Calculated properties

Within DFT-r2SCAN, Zr13Zn2 (P-1) is found to have a formation energy from the elements of -0.04 eV atom⁻¹.
Within DFT-r2SCAN, CaCo2Ga2 (P4/nmm) is found to have a formation energy from the elements of -0.15 eV atom⁻¹.